SrNiCu2 [R-3m] was studied in DFT (r2SCAN), where its DOS(EF) equals 0.46 per eV per atom. Mg2Ni2RuZn5 [P4/mbm] was studied in DFT (r2SCAN), where its DOS(EF) equals 0.29 per eV per atom.